Compound, Symmetry, Case, Method, Remark, Result
β-Si3N4, P63/m, "C on Si's site next to interstitial H, net spin 0 μB at charge -1 and 1 μB at charge -2", HSE06 hybrid DFT, it has rearranged away from the named sites; one charge is never the lowest (negative U); one vibration describes it poorly; from an extrapolated curve; such values missed their lab check, "Huang Rhys factor (charge -2, from the geometry of charge -1) 44"
SiH₃OH* → SiH₃* + OH* on Ru/Si-terminated RuSi(110) with the CsCl structure, -, -, optB88-vdW//rev-vdW-DF2, not checked against measurements, reaction energy (each species adsorbed separately) 0.46 eV
the reaction Rh(CH2CHCHCH2)* + O* → Rh(CH2CHCCH2)* + OH* on Rh(211), -, -, rev-vdW-DF2, this method puts whole depositions too far uphill, reaction energy (each species adsorbed separately) 0.03 eV
"Mg in fcc Al at the Σ = 11 symmetric tilt boundary, GB plane (113), rotation axis [11̄0]", -, 0.93 nm² per solute atom, RPBE, the same calculation in r2SCAN missed its lab check, segregation energy from a substitutional site in bulk Al (negative if bound) (most stable site) -0.12 eV
amorphous In-Ga-Zn oxide (In:Ga:Zn = 1:3:2), -, "O atom (bonded to 3 Ga; 2.40 Å from the defect) at an O vacancy holding one H (charge +1; as H on metal; the missing O was bonded to 2 In and 1 Ga; nearest metals Ga at 1.8 Å, In at 2.1 Å, In at 2.2 Å, Ga at 3.1 Å and Ga at 3.2 Å)", r2SCAN meta-GGA, "not checked against measurements; a learned potential made the glass; without the cell's charged background, about 0.2 eV higher per unit of positive charge; with the core hole its sign may differ", initial-state O 1s binding-energy shift (relative to its element's mean in the defect-free film) 0.59 eV; initial-state O 1s binding-energy shift (relative to the same atom without the defect) 0.50 eV
H–Si(100)(2×1) with one Si–H bond per dimer atom, -, "Si atom (in C5H13O2Si; bonded to 2 O and C, and to Si of the surface) of the adsorbed product of the step Si-H* + Si(nPr)(OMe)3 → Si-Si(nPr)(OMe)2* + MeOH, adsorption density 0.85 nm⁻²", HSE06 ΔSCF on r2SCAN+rVV10 geometries, "its lab check passed, but had no case like this; the product may have lower forms", "core-level Si 2p3/2 binding energy (from the vacuum level of the adsorbate-free surface, calibrated to one measured line) 105.54 eV; core-level Si 2p3/2 binding-energy shift (relative to the substrate's own line) 1.63 eV"
monoclinic ZrO₂, "P2₁/c, monoclinic", "La_Zr center, charge +1, spin 1, about C1 symmetry, nucleus: O with 3 Zr at 2.09 to 2.28 Å and 1 O at 2.29 Å, 2.29 Å from the atom with the most spin", HSE06 hybrid DFT, "a lower, rearranged state exists", net p spin on the atom (in its PAW sphere) 0.376 electrons
a-In–Ga–Zn–O with cation ratio In:Ga:Zn = 1:1:4, -, "In atom (bonded to 4 O; 3.52 Å from the defect) at an O vacancy (charge 0; the missing O was bonded to 1 In, 1 Ga and 1 Zn; nearest metals Ga at 1.4 Å, In at 1.8 Å, Zn at 2.5 Å, In at 3.5 Å and In at 3.5 Å)", LAK on r2SCAN geometries, "such values missed their lab check, which had only other elements; a learned potential made the glass", quadrupole coupling C_Q of ¹¹⁵In 276 MHz
bare Cu2O(111), -, "ordered monolayer of the phosphonic acid C6H6F9O3P (R-PO(OH)2 → RPO3H* + H*, R = 1H,1H,2H,2H-perfluorohexyl, H* on a surface anion)", rev-vdW-DF2, "not checked against measurements; a non-stoichiometric surface may be more stable; a small difference, which magnifies errors; at one density or more, a proton has passed between the heads, so the equation gives their average form; at one density or more, includes a rearrangement of the surface; at one density or more, protons moved, so the layer isn't quite the equation's product", "reaction energy per added molecule (on going from 1.61 to 2.15 per nm², negative if favourable) -2.9 eV"
rutile GeO₂, -, "Sn_Ge center, electrically neutral", HSE06 hybrid DFT, -, on-site force constant of Sn (softest direction) 25.4 eV/Å²; on-site force constant of Sn (intermediate direction) 31.0 eV/Å²; on-site force constant of Sn (stiffest direction) 46.1 eV/Å²
bare W(110), -, "MoCl5 adsorbed on a full inhibitor layer of 1,2-ethanedithiol (bound by ethanedithiol → C2H4* + 2 S* + H2; 2.0 per nm²), less one molecule per cell,, 1.48 nm² cell", transition-state theory on optB88-vdW//r2SCAN+rVV10, "not checked against measurements; the inhibitors move aside, over an unknown barrier; with estimated vibrations", Arrhenius activation energy of molecular desorption (400 °C) 4.91 eV; log10 of the rate constant of molecular desorption in s⁻¹ (250 °C) -28.7; log10 of the rate constant of molecular desorption in s⁻¹ (400 °C) -18.1; log10 of the rate constant of molecular desorption in s⁻¹ (550 °C) -11.4
otherwise H-terminated Si(001)-(2×1) with rebonded SB steps, -, "reaction GeH4(g) → GeH3* + H* (dissociative adsorption; GeH3 goes to the Ge atom and H to the Si atom) at two neighbouring rebonded atoms at a step's foot (bare Si and bare Ge), in-plane supercell area 4.73 nm²", RPBE//r2SCAN+rVV10, not checked against measurements, adsorption energy before reaction (negative if bound) -0.12 eV; reaction energy (from the separated reactants to the product) -1.94 eV
a-SiCN:H with 21 at.% H (modeled as Si₄₆N₃₂C₂₆H₂₈), -, "reaction Si-H + NH3 → Si-NH2 + H2 of one molecule with one Si-H bond, local environment of one typical 1.49 Å bond: 1 H, 1 N and 2 C around the attacked Si, 1 Si on the leaving H", transition-state theory on r2SCAN+rVV10, not checked against measurements; the glass is a bond-switching model; other bonds change too; the highest of 2 saddles; a higher saddle may lie on the way; no tunnelling or back reaction, "log10 of the prefactor in s⁻¹ (including the zero-point term, 25 °C) 14.1; log10 of the prefactor in s⁻¹ (including the zero-point term, 400 °C) 13.4; log10 of the prefactor in s⁻¹ (including the zero-point term, 900 °C) 13.2"
Si₂N₂O with an amorphous structure, -, "reaction Si-N + HF → Si-F + H-N of one molecule with one Si-N bond, at one 1.75 Å bond picked as typical, with the attacked Si bonded to 1 O and 3 N, and the leaving N to 3 Si at angles of 87° and 134° to the bond, in the product", r2SCAN+rVV10, a learned potential made the glass; other bonds change too, distance from the attacked Si to the leaving N 2.93 Å; distance from the attacked Si to the molecule's F 1.67 Å; distance from the molecule's F to the transferred H 3.78 Å; distance from the leaving N to the transferred H 1.03 Å
diamond-cubic Ge, Fd-3m, "interstitial F, at the measured lattice, charge +1, C2 symmetry", r2SCAN meta-GGA, -, "mean distance from F to 2 Ge neighbours (for the defect's F, 64-site cell, one k-point) 1.905 Å; net spin moment 0 μB"
HfO₂ (Pca2₁) doped with Si at 6.25% of the cation sublattice, -, "ε = +1% (biaxial), (111) film, Hf₃₀Si₂O₆₄ SQS supercell, uniform P reversal, spacer and polar layers trading places", HSE06 on r2SCAN+rVV10 geometries, -, calculated band gap (at the transition state) 6.52 eV
otherwise H-covered Si0.75Ge0.25(001)-2×1, -, "reaction SiHCl3(g) → SiHCl2* + Cl* (dissociative adsorption) at the two atoms of one dimer (bare Si and bare Si), 2.41 nm² cell", r2SCAN+rVV10, one random arrangement of the alloy, zero-point correction to the activation barrier (from the adsorbed state) -0.01 eV; zero-point correction to the transition-state energy (relative to the separated reactants) 0.00 eV; zero-point correction to the adsorption energy before reaction 0.01 eV; zero-point correction to the reaction energy (from the separated reactants to the product) 0.03 eV
reaction [Ni(H₂O)₆]²⁺ + C₃H₃N₂⁻ ⇌ [Ni(C₃H₄N₂)(OH)(H₂O)₄]⁺ + H₂O in aqueous solution, -, "ligand, in any protonation state: imidazole", PBE0-D3(BJ)/SMD//B3LYP-D4 with 12 explicit outer waters, the same calculation in ωB97M-V/SMD missed its lab check; the method's mean absolute error on like measurements is 2.2 log units, log10 of the binding constant at 25 °C 13.0
third transition state in the aqueous cleavage of the Si-F bond of SiF3-F by H3PO4, -, "3 further explicit waters, etchant at 1 mol/L, associative path; at this point: Si-F breaks and H transfer", ωB97M-V/SMD//B3LYP-D4, -, Si-F Wiberg bond order (bond to the leaving group) 0.13; intrinsic atomic orbital charge on the central Si 2.02 e; intrinsic atomic orbital charge on the leaving F -0.53 e
gas-phase reaction ZnH(OSiMe3) → Zn + SiMe3(OH), -, -, transition-state theory on ωB97M-V//PBE0-D3(BJ), not checked against measurements, log10 of the high-pressure rate constant in s⁻¹ (200 °C) -18.5; log10 of the high-pressure rate constant in s⁻¹ (300 °C) -12.9; log10 of the high-pressure rate constant in s⁻¹ (400 °C) -9.0
solid C4H9F3Si (SMILES C[Si](C)(C)C(F)(F)F), -, "molecular crystal, space group P21/m, 2 formula units per primitive cell", rev-vdW-DF2, -, mean Si-C bond length 1.889 Å; shortest intermolecular F-H contact 2.62 Å; shortest intermolecular H-H contact 2.40 Å; shortest intermolecular C-H contact 3.08 Å
Mg2Ir5B2As, P4/mbm, r2SCAN structure, PBEsol + Boltzmann transport with a constant relaxation time, the same calculation in r2SCAN missed its lab check on Hall coefficients for a constant mean free path; may not be converged; so anisotropic that a polycrystal's value can lie far from the mean, ordinary weak-field Hall coefficient at 295 K (negative if electron-like) (field along a) 0.918 ×10⁻¹⁰ m³/C; ordinary weak-field Hall coefficient at 295 K (negative if electron-like) (field along c) -4.88 ×10⁻¹⁰ m³/C; ordinary weak-field Hall coefficient at 295 K (negative if electron-like) (averaged over directions) -1.01 ×10⁻¹⁰ m³/C
gaseous Ir(iPr-fmd)3, -, "iPr-fmd: N,N'-diisopropylformamidinato", PBE0-D3(BJ), -, shortest Ir-N distance (centre to ligand) 2.067 Å; longest Ir-N distance (centre to ligand) 2.094 Å; intrinsic atomic orbital charge on the central Ir 0.97 e; Bader charge on the central Ir 1.29 e
the reaction cyclo[C(CC)CHCHCHCHCH]* → cyclo[C(CC)CCHCHCHCH]* + H* on Ru(10-15), -, -, harmonic transition-state theory on rev-vdW-DF2, this method missed its lab check on barriers, "log10 of the forward rate constant in s⁻¹ (200 °C) 6.5; log10 of the forward rate constant in s⁻¹ (300 °C) 7.6; log10 of the forward rate constant in s⁻¹ (400 °C) 8.4; log10 of the backward rate constant in s⁻¹ (300 °C, per site at unit coverages) 7.0"